DFT results

When a neutral La antisite on the In site (12-fold site) in In$_5$AuLa in P4/mmm (28-atom cell, from the pure elements) is calculated with DFT-PBEsol (remark: doubtful), the defect formation energy is 0.10 eV.
We ran DFT-r2SCAN on a neutral Ta antisite on the Ru site (next to 4 Nb, 5 Ru and 4 Ta) in Ru$_3$NbTaTi in P4mm (24-atom cell, from the pure elements) and found that its defect formation energy is 0.48 eV.
When a neutral Ta monovacancy in RuTaSi in Pnma (24-atom cell, from the pure elements) is calculated with DFT-r2SCAN, the defect formation energy is 3.48 eV.
When a neutral F monovacancy (3-fold site) in GaNi$_2$AgF$_8$ in Cmmm (24-atom cell, from the pure elements) is calculated with DFT-r2SCAN, the defect formation energy is 5.35 eV.